DFT-r2SCAN predicts that a neutral Sc-on-Pd antisite defect in Sc₅PdGa₄ (P4/mmm, no. 123) (40-atom cell, from the pure elements) has a formation energy of 2.63 eV.

DFT-r2SCAN predicts that a neutral Ni vacancy defect (site 1 of 3) in Y₂Ni₄Ge₃Si (P4̄m2, no. 115) (30-atom cell, from the pure elements) has a formation energy of 1.21 eV.

DFT-PBEsol gives a neutral C interstitial in Y4Zn3Al (Pmmm) (32-atom cell, from the pure elements) a formation energy of -0.09 eV.

DFT-r2SCAN gives a neutral Ge vacancy defect (site 5 of 8) in SnGe₈Si₃ (Pm, no. 6) (24-atom cell, from the pure elements) (remark: doubtful: a label or description may not fit the structure that was computed) a formation energy of 1.67 eV.

DFT-HSE06 predicts that a neutral Se-on-S antisite defect (site 3 of 4) in CdZn₅S₄Se₂ (Pm, no. 6) (24-atom cell, from the pure elements) (remark: doubtful: it includes the strain energy of another functional's geometry) has a formation energy of 0.19 eV.

DFT-HSE06 predicts that a neutral La vacancy in a sheet of LaTlI (24-atom cell, from the pure elements) (remark: doubtful: it includes the strain energy of another functional's geometry) has a formation energy of 3.68 eV.

r2SCAN+SOC predicts that neutral interstitial N in Zr₆CN (P3̄1c, no. 163) (32-atom cell, from the pure elements) has a formation energy of -3.85 eV.

HSE06+D3(BJ) predicts that a neutral Te vacancy defect (site 3 of 4) in ordered Zr₀.₇₅Ti₀.₂₅Te₂ (C2/m, no. 12) (24-atom cell, from the pure elements) (remark: doubtful: it includes the strain energy of another functional's geometry) has a formation energy of 3.43 eV.

MACE-MPA-0 (machine-learned potential) gives neutral interstitial Pt in Sr₂Pt₃Sn (R3̄m, no. 166) (24-atom cell, from the pure elements) a formation energy of 2.67 eV.

DFT-r2SCAN gives a neutral Ga-on-Al antisite defect (site 2 of 2) in ordered IrGa₀.₂Al₀.₈ (P4/mmm, no. 123) (40-atom cell, from the pure elements) a formation energy of 1.26 eV.

DFT-PBEsol predicts that a neutral Hf-on-Ta antisite in HfZrTaSi6 (P2) (36-atom cell, from the pure elements) has a formation energy of 0.03 eV.

DFT (LDA) gives a neutral H interstitial defect in Cd₂HgZn₃Se₆ (P3m1, no. 156) (36-atom cell, from the pure elements) (remark: doubtful: it includes the strain energy of another functional's geometry) a formation energy of 1.52 eV.

PET-MAD-S 1.6 (machine-learned potential) gives a neutral Bi vacancy defect in Ra₂CdBi₂ (Ibam, no. 72) (30-atom cell, from the pure elements) a formation energy of 2.01 eV.

DFT-PBEsol predicts that a neutral Nb-on-Mn antisite (site 1 of 4) in NbMn8Ru3 (P3m1) (36-atom cell, from the pure elements) has a formation energy of 1.37 eV.

DFT-r2SCAN gives a neutral Ti vacancy defect in Ti₃Ge (Pm3̄n, no. 223) (32-atom cell, Ge-rich) a formation energy of 0.78 eV.

DFT-HSE06 predicts that a neutral O interstitial in Ge3Sb2Se3Te3 (P1) (33-atom cell, from the pure elements) (remark: doubtful: it includes the strain energy of another functional's geometry) has a formation energy of -0.90 eV.